[r²SCAN] CmVS3 (Pnma, orthorhombic): band centre from the valence band top (filled shells, S 3p) = -3.33 eV
[r²SCAN+rVV10] RbLi2InCl6 (R-3, rhombohedral): band centre from the valence band top (filled shells, Cl 3p) = -1.04 eV
[r²SCAN+rVV10] indium telluride chloride (P2_1/c, monoclinic): band centre from the valence band top (filled shells, Te 5p) = -1.77 eV, electrons per atom (filled shells, Cl 3p) = 5.5, band centre from the valence band top (filled shells, Cl 3p) = -2.45 eV
[r²SCAN+rVV10] CsCd2ScBr8 (C2/m, monoclinic): band centre from the valence band top (filled shells, Br 4p) = -1.67 eV
[r²SCAN+rVV10] Cs2PuSe3 (C2/c, monoclinic): band centre from the valence band top (filled shells, Se 4p) = -1.48 eV
[r²SCAN+rVV10] Cs2KUSe4 (P2/m): band centre from the valence band top (filled shells, U 5f) = -0.72 eV, electrons per atom (filled shells, Se 4p) = 4.7, band centre from the valence band top (filled shells, Se 4p) = -1.43 eV
[r²SCAN+rVV10] Cd3In2S6 (R3, rhombohedral): band centre from the valence band top (filled shells, S 3p) = -2.06 eV
[r²SCAN+rVV10] BiCuS2 (R-3m, rhombohedral): band centre from the valence band top (filled shells, S 3p) = -2.91 eV
[r²SCAN] Cu2CdSiTe2S2 (Fmm2, orthorhombic): band centre from the valence band top (filled shells, Te 5s) = -11.70 eV, electrons per atom (filled shells, Te 5p) = 4.6, band centre from the valence band top (filled shells, Te 5p) = -3.18 eV, electrons per atom (filled shells, S 3p) = 4.8, band centre from the valence band top (filled shells, S 3p) = -4.32 eV
[r²SCAN+rVV10] K6Na3GaSb4 (P63/mmc): band centre from the valence band top (filled shells, Sb 5s) = -7.93 eV, electrons per atom (filled shells, Sb 5p) = 4.5, band centre from the valence band top (filled shells, Sb 5p) = -0.88 eV
[r²SCAN+rVV10] CsAuPaS3 (Cmcm, orthorhombic): band centre from the valence band top (filled shells, Pa 5f) = -1.20 eV, electrons per atom (filled shells, S 3p) = 4.6, band centre from the valence band top (filled shells, S 3p) = -3.88 eV
[r²SCAN+rVV10] lead chloroiodide (Pnma, orthorhombic): band centre from the valence band top (filled shells, Cl 3p) = -2.33 eV